Computed values

According to r²SCAN, Ti2C (P-3m1) has a formation enthalpy of -0.75 eV atom⁻¹.
At the HSE level, a Fe atom occupying a Si lattice site (Fe_Si) in Mg2SiO4 (P-3m1) (1 in 6) (remark: doubtful) shows a calculated largest Eg near the Fermi energy of 2.294 eV. Experimentally, undoped Mg2SiO4 (forsterite, Pnma) has a band gap of 8.7 eV (300 K, normal-incidence specular reflectance).